We ran r²SCAN+D3(BJ) on a neutral Sb vacancy (V_Sb) (site 1 of 2) in B2PSb (space group R3m, #160) (vs. pure elements, 32 atoms/cell) and found that its E_f is 4.29 eV.
When a neutral native Ba interstitial (Ba_i) in BaSrGeO4 (space group P2_1/m, #11) (vs. pure elements, 28 atoms/cell) is calculated with r²SCAN+rVV10, the E_f is 1.01 eV.
When a neutral Te vacancy (V_Te) in Y2O2Te (space group I4/mmm, #139) (vs. pure elements, 25 atoms/cell) is calculated with rev-vdW-DF2 (remark: doubtful: it includes the strain energy of another functional's geometry), the E_f is 3.69 eV.
When a neutral Mg vacancy in MgWPd6 (space group P4/mmm) (32-atom cell, from the pure elements) is calculated with r²SCAN-L (remark: doubtful: it includes the strain energy of another functional's geometry), the E_f is 2.54 eV.
We ran LAK on a neutral S vacancy (V_S) (next to 1 Hg, 1 Mg and 2 Zn) in Mg2Hg2ZnS5 (space group Cm, #8) (vs. pure elements, 30 atoms/cell) (remark: doubtful: it includes the strain energy of another functional's geometry) and found that its E_f is 2.05 eV.
When a neutral Te vacancy in CuGa2Te4 (space group P-42m) (28-atom cell, from the pure elements) is calculated with PET-MAD-S 1.6 (machine-learned potential), the E_f is 1.47 eV.
We ran DFT-PBEsol on a neutral In vacancy (4-fold site) in MgCdIn4O8 (space group R3m) (28-atom cell, from the pure elements) and found that its E_f is 7.72 eV.
When a neutral native Ga interstitial (Ga_i) in Sr2Au3Ga6 (space group P31m, #157) (vs. pure elements, 33 atoms/cell) is calculated with r²SCAN+SOC (remark: doubtful: it includes the strain energy of another functional's geometry), the E_f is 0.94 eV.
We ran DFT-r2SCAN on a neutral native Ti interstitial (Ti_i) in Hf3TiS4Se4 (space group P-3m1, #164) (vs. pure elements, 36 atoms/cell) (remark: doubtful: it includes the strain energy of another functional's geometry) and found that its E_f is -1.12 eV.
When a neutral native Mg interstitial (Mg_i) in MgAg3Ga3 (space group R-3, #148) (vs. pure elements, 28 atoms/cell) is calculated with MACE-MPA-0 (machine-learned potential), the E_f is -0.76 eV.
We ran AM05 on a neutral H interstitial defect (H_i) in La2CoZnBi (space group P4/mmm, #123) (vs. pure elements, 30 atoms/cell) (remark: doubtful: it includes the strain energy of another functional's geometry) and found that its E_f is 0.23 eV.
We ran DFT (LDA) on neutral S on the Te site (S_Te) (site 4 of 4) in WMoS2Te2 (space group Pm, #6) (vs. pure elements, 24 atoms/cell) (remark: doubtful: it includes the strain energy of another functional's geometry) and found that its E_f is -1.68 eV.
We ran DFT-PBEsol on a neutral In vacancy (V_In) (site 5 of 5) in Sr3ScIn12 (space group P4/mmm, #123) (vs. pure elements, 32 atoms/cell) and found that its E_f is 0.98 eV.
We ran DFT-r2SCAN on a neutral Ge interstitial in Ge5C (space group P-3m1) (36-atom cell, Ge-rich) and found that its E_f is 1.27 eV.
When a neutral Xe interstitial defect (Xe_i) in CaIn2PbCl6 (space group R3, #146) (vs. pure elements, 30 atoms/cell) is calculated with PET-OMat-S (machine-learned potential), the E_f is 1.08 eV.
We ran DFT-PBEsol on neutral Ni on the Sc site (Ni_Sc) in ScPd2Ni (space group P4/mmm, #123) (vs. pure elements, 32 atoms/cell) and found that its E_f is 3.39 eV.
When a neutral N vacancy (next to 4 V and 2 Zr) in HfZr3VN5 (space group I4mm) (50-atom cell, from the pure elements) is calculated with DFT-PBEsol (remark: not the ground state), the E_f is 1.65 eV.
We ran r²SCAN+D3(BJ) on neutral Ge on the Ga site (Ge_Ga) (4-fold site) in Sr2Zn4Ga3Ge (space group C222, #21) (vs. pure elements, 30 atoms/cell) and found that its E_f is 0.08 eV.
When a neutral Hf-on-Nb antisite in HfNbTe4 (space group P-3m1) (24-atom cell, from the pure elements) is calculated with r²SCAN+D3(BJ), the E_f is -1.33 eV.
When a neutral Ag-on-Sc antisite (14-fold site) in Sc4Pd2AgGa (space group R-3m) (32-atom cell, from the pure elements) is calculated with MACE-MPA-0 (machine-learned potential), the E_f is 0.72 eV.
When a neutral In vacancy (V_In) (next to 4 P) in In3GaP2Sb2 (space group R3m, #160) (vs. pure elements, 32 atoms/cell) is calculated with MACE-MPA-0 (machine-learned potential), the E_f is 2.62 eV.
When a neutral Al vacancy (V_Al) (site 2 of 5) in Ga3Al5As7Sb (space group Cm, #8) (vs. pure elements, 32 atoms/cell) is calculated with r²SCAN+D3(BJ) (remark: doubtful: it includes the strain energy of another functional's geometry), the E_f is 3.78 eV.
When a neutral Sc vacancy (V_Sc) in Sr2Sc2Bi2S (space group I4/mmm, #139) (vs. pure elements, 35 atoms/cell) is calculated with DFT-PBEsol, the E_f is 0.36 eV.
We ran MS1 on a neutral O vacancy (V_O) (site 3 of 3) in BaPtAs2O8 (space group C2/m, #12) (vs. pure elements, 36 atoms/cell) (remark: doubtful: it includes the strain energy of another functional's geometry) and found that its E_f is 2.12 eV.